{"compound": "InGa2BAs2P2", "space_group": "Cm", "method": "DFT (LDA)", "remark": "doubtful: it includes the strain energy of another functional's geometry", "energy of mixing from InGa2BAs4 and InGa2BP4 in the Cm structure [meV/atom]": -2.096}